According to r²SCAN with semicore states, an O atom (bonded to 2 Ga and 1 Zn at 1.83 to 1.89 Å) in InGaZnO4 (amorphous, low density, 5.24 g/cm³) (sample 6, generated by quenching, no defect introduced) (remark: such values missed their lab check; a learned potential made the glass) has a ¹⁷O NMR quadrupolar coupling parameter C_Q of 5.73 MHz.
According to DD-PBE0 on HSE06 geometries, As on Si's site next to a vacancy of O in alpha-quartz SiO2 (space group P3221) (charge 0, spin 1/2, about C1 symmetry, nucleus: O with 2 Si at 1.62 to 1.63 Å, 1.63 Å from the atom with the most spin) has a ¹⁷O A_iso of -71.5 MHz, an A_dip(¹⁷O) (A∥ = A_iso + 2A_dip) of -5.77 MHz, a ¹⁷O NQCC of -5.63 MHz and a ∫(ρ↑ − ρ↓) dV over the atom's Voronoi cell of 0.040 electrons.